Computed values

A random alloy of VxPd1−xF3 (x = 0.75) (space group C2/c, monoclinic) was studied in r²SCAN+U, where its mixing energy equals -8.8 meV atom⁻¹, its regular-solution interaction parameter equals -0.188 eV per shared site, its ρ_calc equals 3.96 g/cm3 and its deviation from Vegard's law, (V − V_Vegard)/V_Vegard equals 1.1 %.

Within r2SCAN meta-GGA, Cr2As (space group P4/nmm) is found to have a distance between the nearest chromium and arsenic atoms of 2.52 Å.

A Ba antisite on the Na site in BaNaP3O9 (space group P212121, orthorhombic) was studied in HSE06 hybrid DFT, where its trap level Et − Ev (+/-) equals 5.34 eV and its trap depth Ec − Et (+/-) equals 2.11 eV.

Within DD-RSH-CAM, La on the Ba site in MgBa2Ge2O7 (space group P-421m, tetragonal) is found to have a trap level Et − Ev (+/-) of 6.59 eV and a trap depth Ec − Et (+/-) of 1.13 eV.

Li on Mg's site in MgGeO3 (space group Pbca) (site 8c at 0.16 0.12 0.51) was studied in r²SCAN with HSE06 band edges (remark: further charges may be stable), where its PL FWHM (300 K, electron capture, initial charge 0) equals 0.75 eV.

A self-trapped electron in beta-Ca3N2 was studied in r2SCAN meta-GGA (remark: no self-trapped carrier was found), where its trapping energy equals 0.00 eV.

The (0001) facet of FeZr5Sb3 (space group P63/mcm, hexagonal) (top layer Zr2Fe, then Zr3Sb3 and, on the other side, top layer Zr3Sb3, then Zr2Fe) was studied in r2SCAN meta-GGA, where its surface energy γ̄ (mean of top and bottom surfaces) equals 1.38 J m⁻² and its half the trace of the mean surface stress tensor (tensile positive) equals 1.6 N/m.

N vacancy in C2H4K2N2O5 (space group P21/c) (site 4e at 0.26 0.51 0.52, in equilibrium with the phases into which the crystal would decompose) was studied in r²SCAN+rVV10 with HSE06 band edges, where its formation energy for EF in the middle of the band gap equals 0.14 eV.

Within r²SCAN with HSE06 band edges, S on the F site in fluorite CaF2 (remark: further charges may be stable) is found to have an emission FWHM at room temperature for hole capture in charge state -1 of 0.71 eV.

The (132) facet of eta′-Sn5Cu6 (top layer Sn5Cu6, then Sn5Cu6) was studied in r2SCAN meta-GGA, where its scalar surface stress ½ Tr f (positive if tensile) equals 1.1 N/m.

N on the Te site in MgGeTe2 (space group R-3m, rhombohedral) (at the defect's most favorable μ limit) was studied in r²SCAN+rVV10 with HSE06 band edges, where its energy of formation for net charge 0 with the electron chemical potential at the VBM equals 2.24 eV and its energy of formation for net charge -1 with the electron chemical potential at the VBM equals 2.24 eV.

A Ba vacancy in Y2BaSi2O7F2 (space group P-1, triclinic) (at the defect's most favorable μ limit) was studied in r²SCAN with HSE06 band edges, where its formation energy for EF in the middle of the band gap equals 0.33 eV.

Within r²SCAN+rVV10 with HSE06 band edges, a S vacancy in InSb2S4Cl (space group C2/m, monoclinic) (4i site at (0.04, 0, 0.22)) (remark: further charges may be stable) is found to have an emission FWHM at room temperature for hole capture in charge state -2 of 0.41 eV.

The (001) facet of NiScSi3 (space group Cmmm, orthorhombic) (top layer ScSi, then NiSi2) was studied in r2SCAN meta-GGA, where its vacuum work function equals 3.91 eV.

A random alloy of AlxGa1−xP (x = 0.892) (space group F-43m, cubic) was studied in HSE06 hybrid DFT, where its energy gap Eg from the VBM to the CB valley at k ≈ (0.85, 0, 0) equals 2.42 eV.

A complex of C on the N site and an Al vacancy in wurtzite AlN (space group P63mc, hexagonal) was studied in r2SCAN meta-GGA (remark: C_N–v_Al can rearrange into a lower defect), where its trap level Et − Ev (2-/3-) equals 2.65 eV.